Calculated properties

compound & space group & case & theory & cell volume per atom [Å³/atom] \\
\hline
Mo2CrNbC2N2 & No. 164 & - & r²SCAN & 10 \\
Y2V2O7 & Fd-3m & +1.5% biaxial strain in the (111) plane & GGA-PBEsol & 11 \\
BiSnPd2Au2 & No. 63 & - & GGA-PBEsol & 19 \\
RuBaF6 & No. 166 & - & r²SCAN & 15 \\